Computed values

reduced-density amorphous InGaZnO4 (ρ = 4.75 g cm⁻³), Zn atom (bonded to 4 O; 2.75 Å from the defect) at an O vacancy holding one H (charge -1; as H on metal; the missing O was bonded to 1 Ga and 2 Zn; nearest metals Ga at 1.8 Å, Zn at 2.3 Å, Zn at 2.7 Å, In at 3.1 Å and Ga at 3.8 Å) by LAK on r2SCAN geometries (remark: such values missed their lab check; a learned potential made the glass; metals trap two of the electrons, and in HSE06 such forms are almost never as stable as charge +1) => ⁶⁷Zn quadrupolar coupling constant C_Q 26.6 MHz
amorphous indium gallium zinc oxide with an atomic ratio of In:Ga:Zn = 1:1:2, Zn atom (bonded to 4 O at 1.96 to 2.03 Å), sample 5, generated by quenching, no defect introduced by HSE06 on r2SCAN geometries (remark: such values missed their lab check; a learned potential made the glass) => ⁶⁷Zn quadrupolar coupling constant C_Q 18.4 MHz
amorphous indium gallium zinc oxide with an atomic ratio of In:Ga:Zn = 3:1:2, Zn atom (bonded to 4 O; to 5 O without the defect; 3.34 Å from the defect) at an O vacancy holding two H (charge 0; as two H on metals; the missing O was bonded to 2 In, 1 Ga and 1 Zn; nearest metals In at 2.1 Å, In at 2.1 Å, Ga at 2.3 Å, Zn at 2.8 Å and Ga at 3.3 Å) by LAK on r2SCAN geometries (remark: such values missed their lab check; a learned potential made the glass; includes a lasting rearrangement of the glass) => ⁶⁷Zn quadrupolar coupling constant C_Q -26.4 MHz
amorphous In-Ga-Zn oxide (In:Ga:Zn = 1:3:6), Zn atom (bonded to 4 O; 2.28 Å from the defect) at interstitial H (charge -1; as a hydroxyl; nearest metals Zn at 2.3 Å, Zn at 2.4 Å, Ga at 2.4 Å, Zn at 2.7 Å and Zn at 2.9 Å) by LAK on r2SCAN geometries (remark: such values missed their lab check; a learned potential made the glass; metals trap two of the electrons, and in HSE06 such forms are almost never as stable as charge +1) => ⁶⁷Zn quadrupolar coupling constant C_Q -21.3 MHz
amorphous In-Zn mixed oxide with a molar In-to-Zn ratio of 1:3, Zn atom (bonded to 5 O at 2.00 to 2.17 Å), sample 3, generated by quenching, no defect introduced by HSE06 on r2SCAN geometries (remark: such values missed their lab check; a learned potential made the glass) => ⁶⁷Zn quadrupolar coupling constant C_Q -4.0 MHz
amorphous In-Zn mixed oxide with a molar In-to-Zn ratio of 1:2, Zn atom (bonded to 4 O; to 5 O without the defect; 3.48 Å from the defect) at an O vacancy (charge 0; the missing O was bonded to 2 In and 2 Zn; nearest metals Zn at 1.7 Å, In at 1.8 Å, In at 2.1 Å, Zn at 2.9 Å and Zn at 3.5 Å) by HSE06 on r2SCAN geometries (remark: such values missed their lab check; a learned potential made the glass; it may ionize in a larger cell) => ⁶⁷Zn quadrupolar coupling constant C_Q -17.9 MHz
amorphous indium gallium zinc oxide with an atomic ratio of In:Ga:Zn = 1:1:4, Zn atom (bonded to 5 O; to 4 O without the defect; 2.65 Å from the defect) at interstitial H (charge -1; as a hydroxyl; nearest metals Zn at 2.5 Å, Zn at 2.6 Å, In at 2.7 Å, In at 2.8 Å and Zn at 2.9 Å) by DFT (r2SCAN) (remark: such values missed their lab check; a learned potential made the glass; it may ionize in a larger cell; metals trap two of the electrons, and in HSE06 such forms are almost never as stable as charge +1) => ⁶⁷Zn quadrupolar coupling constant C_Q -22.1 MHz, ηQ 0.66
amorphous Ga-Zn oxide (Ga:Zn = 1:2), Zn atom (with a share of the trapped electrons; neighbours O at 1.94 and 2.09 Å; nearest metal Zn at 2.36 Å; 2.7 Å from the defect) at interstitial H (charge -1; as a hydroxyl; nearest metals Zn at 2.4 Å, Ga at 2.4 Å, Zn at 2.4 Å, Zn at 2.7 Å and Zn at 2.7 Å) by HSE06 on r2SCAN geometries (remark: such values missed their lab check; a learned potential made the glass; metals trap two of the electrons, and in HSE06 such forms are almost never as stable as charge +1; the sign means little, as η is near 1) => ⁶⁷Zn quadrupolar coupling constant C_Q 41.3 MHz, ηQ 0.92
amorphous In-Zn mixed oxide with a molar In-to-Zn ratio of 1:5, Zn atom (bonded to 4 O at 1.95 to 2.07 Å), sample 1, generated by quenching, no defect introduced by LAK on r2SCAN geometries (remark: such values missed their lab check; a learned potential made the glass) => ⁶⁷Zn quadrupolar coupling constant C_Q 25.7 MHz
amorphous In-Ga-Zn oxide (In:Ga:Zn = 1:3:2), Zn atom (bonded to 4 O at 1.95 to 2.08 Å), defect-free, quenched sample 3 by DFT (r2SCAN) (remark: such values missed their lab check; a learned potential made the glass) => ⁶⁷Zn quadrupolar coupling constant C_Q 8.5 MHz, ηQ 0.46
amorphous In-Zn mixed oxide with a molar In-to-Zn ratio of 1:1, Zn atom (bonded to 4 O; 3.39 Å from the defect) at an O vacancy (charge 0; the missing O was bonded to 3 In and 1 Zn; nearest metals In at 2.0 Å, In at 2.4 Å, Zn at 2.6 Å, In at 2.8 Å and Zn at 3.4 Å) by HSE06 on r2SCAN geometries (remark: such values missed their lab check; a learned potential made the glass) => ⁶⁷Zn quadrupolar coupling constant C_Q 50.0 MHz
amorphous indium gallium zinc oxide with an atomic ratio of In:Ga:Zn = 4:2:3, Zn atom (bonded to 4 O; 2.32 Å from the defect) at interstitial H (charge -1; as a hydroxyl; nearest metals Zn at 2.3 Å, Ga at 2.5 Å, Zn at 2.6 Å, In at 2.8 Å and Zn at 2.9 Å) by DFT (r2SCAN) (remark: such values missed their lab check; a learned potential made the glass; it may ionize in a larger cell; metals trap two of the electrons, and in HSE06 such forms are almost never as stable as charge +1; includes a lasting rearrangement of the glass; the sign means little, as η is near 1) => ⁶⁷Zn quadrupolar coupling constant C_Q 22.1 MHz, ηQ 0.91
amorphous indium gallium zinc oxide with an atomic ratio of In:Ga:Zn = 4:1:1, Zn atom (neighbours O at 1.91, 1.91 and 2.06 Å; H at 1.64 Å; nearest metal Ga at 3.01 Å; 1.64 Å from the defect) at an O vacancy holding one H (charge -1; as H on metal; the missing O was bonded to 3 In and 1 Zn; nearest metals Ga at 1.7 Å, In at 1.7 Å, In at 2.5 Å, In at 2.9 Å and Zn at 3.2 Å) by HSE06 on r2SCAN geometries (remark: such values missed their lab check; a learned potential made the glass; metals trap two of the electrons, and in HSE06 such forms are almost never as stable as charge +1; the sign means little, as η is near 1) => ⁶⁷Zn quadrupolar coupling constant C_Q -19.0 MHz, ηQ 0.94